[r²SCAN+U] Al₂VO₅ in No. 58: magnetic moment per atom = 0.0 μB/atom
[HSE06] Ni2Mo3O8 in P63mc: magnetic moment per atom = 0.0 μB/atom
[r²SCAN] Y₂Ni₄GeP₃ in No. 99: magnetic moment per atom = 0.0 μB/atom
[r²SCAN] ScTi₉N₉ in No. 2: magnetic moment per atom = 0.0 μB/atom
[r²SCAN] MnPd₂ in No. 62: magnetic moment per atom = 0.0 μB/atom
[r²SCAN] CsCl-type YSb in Pm-3m: magnetic moment per atom = 0.0 μB/atom
[r²SCAN+U+rVV10] Ti₂SnO₆ in No. 60: magnetic moment per atom = 0.0 μB/atom
[r²SCAN] CaPd₅ in No. 191: magnetic moment per atom = 0.0 μB/atom
[r²SCAN] AlSiP₃ in No. 62: magnetic moment per atom = 0.0 μB/atom
[r²SCAN] NbFeB₂ in No. 62: magnetic moment per atom = 0.0 μB/atom
[r²SCAN+rVV10] KMgPO4·6H2O in Pmn21: magnetic moment per atom = 0.0 μB/atom
[r²SCAN] half-Heusler MgCuSb in F-43m: magnetic moment per atom = 0.0 μB/atom
[r²SCAN] Ti₃W₂MoB₄ in No. 38: magnetic moment per atom = 0.0 μB/atom
[HSE06] Ag2Ga2SeS3 in C2: magnetic moment per atom = 0.0 μB/atom
[r²SCAN] Mg₃Ag₇Hg₂ in No. 12: magnetic moment per atom = 0.0 μB/atom
[HSE06] SrLa₂Al₂O₇ in No. 65: magnetic moment per atom = 0.0 μB/atom
[r²SCAN] V₃SiN in No. 63: magnetic moment per atom = 0.0 μB/atom
[r²SCAN] TiVN in No. 129: magnetic moment per atom = 0.0 μB/atom
[r²SCAN+rVV10] Si₅O(PO₄)₆ in No. 148: magnetic moment per atom = 0.0 μB/atom
[r²SCAN] TbAgGa₂ in No. 63 (remark: 4f moments left out): magnetic moment per atom = 0.0 μB/atom
[HSE06] HgZnSi₂P₄ in No. 82: magnetic moment per atom = 0.0 μB/atom
[r²SCAN] Sr2BN2Br in R-3m: magnetic moment per atom = 0.0 μB/atom
[r²SCAN] hexagonal ZrO: magnetic moment per atom = 0.0 μB/atom
[r²SCAN] Heusler Pd₂HfAl: magnetic moment per atom = 0.0 μB/atom
[r²SCAN] ZnTi₅N₆ in No. 12: magnetic moment per atom = 0.0 μB/atom
[r²SCAN] CoIn₄ in No. 229: magnetic moment per atom = 0.3 μB/atom
[r²SCAN] CeCu₂Si₂ in No. 139: magnetic moment per atom = 0.0 μB/atom
[r²SCAN] Pd2Au3 in Cmcm: magnetic moment per atom = 0.0 μB/atom
[r²SCAN] Cu₄GaSn in No. 187: magnetic moment per atom = 0.0 μB/atom
[r²SCAN] augelite Al₂(PO₄)(OH)₃: magnetic moment per atom = 0.0 μB/atom
[r²SCAN] NiPtSi2 in P21/m: magnetic moment per atom = 0.0 μB/atom
[r²SCAN] Mo₂GaC MAX phase: magnetic moment per atom = 0.0 μB/atom